crystal & symmetry & system & functional & remark & defect formation energy [eV] \\
\hline
Ba$_{5}$Sb$_{3}$ & P6$_{3}$/mcm & neutral Sb vacancy, 32-atom supercell, Sb-rich conditions & MS0 & doubtful: it includes the strain energy of another functional's geometry & 3.31 \\
ordered Ga$_{0.5}$Al$_{0.5}$P$_{0.5}$Sb$_{0.5}$ & Pm & neutral P vacancy (site 2 of 3), 24-atom cell, chemical potentials of the pure elements & BLYP & doubtful: it includes the strain energy of another functional's geometry & 3.02 \\
ordered Zr$_{2.5}$Ti$_{2.5}$Ge$_{3}$ & Amm2 & neutral Zr vacancy (next to 5 Ge, 5 Ti and 5 Zr), 32-atom cell, chemical potentials of the pure elements & r²SCAN & - & 3.48 \\
IrInO$_{4}$ & I4$_{1}$md & neutral Ir vacancy, 24-atom cell, chemical potentials of the pure elements & SevenNet-l3i5 (machine-learned potential) & - & 5.41 \\
Ga5AlAs3Sb3 & Pm & neutral Al-on-As antisite (site 2 of 3), 24-atom cell, from the pure elements & DFT-LDA & doubtful: it includes the strain energy of another functional's geometry & 1.74 \\
Ca2Ir2GeSi & P4mm & neutral Ir vacancy, 24-atom cell, from the pure elements & r2SCAN+SOC & doubtful: it includes the strain energy of another functional's geometry & 1.79 \\
La$_{6}$RhSn$_{2}$ & P31m & neutral La vacancy (12-fold site), 27-atom cell, chemical potentials of the pure elements & optPBE-vdW & doubtful: it includes the strain energy of another functional's geometry & 1.21 \\
Pd$_{3}$Se$_{2}$ & R32 & neutral Se vacancy, 45-atom supercell, Pd-rich conditions & GGA-PBEsol & - & 2.27 \\
Sr2Cu4GaSn3 & P-4m2 & neutral Cu vacancy (site 1 of 3), 30-atom cell, from the pure elements & HSE & doubtful: it includes the strain energy of another functional's geometry & 0.69 \\
SnZrNb$_{2}$S$_{8}$ & P3m1 & neutral Nb vacancy (site 1 of 2), 48-atom cell, chemical potentials of the pure elements & HSE06+D3(BJ) & doubtful: it includes the strain energy of another functional's geometry & 4.72 \\
NaAgF$_{4}$ & I4/mcm & neutral O at an interstitial site, 24-atom cell, chemical potentials of the pure elements & DFT-LDA & doubtful: it includes the strain energy of another functional's geometry & 1.56 \\
Ga$_{7}$As$_{2}$Sb$_{5}$ & I$\bar{4}$m2 & neutral Sb vacancy (site 2 of 3), 28-atom cell, chemical potentials of the pure elements & r²SCAN & - & 3.20 \\
LaZrNO$_{2}$ & Pnma & neutral interstitial O, 40-atom cell, chemical potentials of the pure elements & GGA-PBEsol & - & -1.25 \\
Ca2Zn2SiGe & P-6m2 & neutral Ge vacancy, 24-atom cell, from the pure elements & r²SCAN & - & 2.53 \\
Mg$_{4}$RhPd$_{2}$Ag & R$\bar{3}$m & neutral Ag vacancy, 32-atom cell, chemical potentials of the pure elements & r²SCAN & - & 0.52 \\
Ta$_{5}$NbW$_{3}$Ru$_{3}$ & Pm & neutral W vacancy (site 3 of 3), 24-atom cell, chemical potentials of the pure elements & rev-vdW-DF2 & doubtful: it includes the strain energy of another functional's geometry & 2.58 \\
MnSnSb$_{2}$O$_{8}$ & Cmmm & neutral antisite Sn on the Sb sublattice, 24-atom cell, chemical potentials of the pure elements & r2SCAN+rVV10 & not the ground state & -1.25 \\
Ga4AlAs4Sb & R3m & neutral Ga vacancy (site 1 of 4), 30-atom cell, from the pure elements & HSE & doubtful: it includes the strain energy of another functional's geometry & 3.64 \\
ordered ZnS$_{0.375}$Te$_{0.625}$ & Pm & neutral S vacancy (site 3 of 3), 32-atom cell, chemical potentials of the pure elements & DFT-LDA & doubtful: it includes the strain energy of another functional's geometry & 4.06 \\
ordered Zr$_{3}$In$_{0.75}$Ga$_{0.25}$ & P4/mmm & neutral In vacancy (site 1 of 2), 32-atom cell, chemical potentials of the pure elements & GGA-PBEsol & - & 3.75 \\
Ta$_{2}$WSe$_{2}$Te$_{4}$ & P3m1 & neutral Ta vacancy (site 2 of 2), 36-atom cell, chemical potentials of the pure elements & HSE & doubtful: it includes the strain energy of another functional's geometry & 2.04 \\
Y$_{4}$ZnSe$_{3}$ & I4/mmm & neutral Y vacancy (next to 5 Se and 1 Zn), 32-atom cell, chemical potentials of the pure elements & r²SCAN & - & 2.18 \\
BaRhPd$_{2}$Ga$_{4}$ & R$\bar{3}$m & neutral interstitial Ba, 32-atom cell, chemical potentials of the pure elements & r2SCAN+SOC & doubtful: it includes the strain energy of another functional's geometry & 3.28 \\
Nb$_{3}$WMo$_{2}$ & Cmmm & neutral antisite Nb on the Mo sublattice, 24-atom cell, chemical potentials of the pure elements & HSE & doubtful: it includes the strain energy of another functional's geometry & 0.26 \\